- gaseous TaOBr2, name: dibromooxotantalum: ωB97M-V//ωB97X-D3(BJ) Ta 5d share of the extra electron's orbital in the relaxed anion 64 %, Ta 6s share of the extra electron's orbital in the relaxed anion 33 %, root-mean-square radius of the extra electron's orbital in the relaxed anion 1.7 Å